{"formula": "rhombohedral KNbO₃", "sg": "R3̄", "case": "(101̄1) face, film thickness 9.1 Å", "xc": "AM05", "remark": "doubtful: it includes the strain energy of another functional's geometry", "surface energy [J/m2]": 0.39}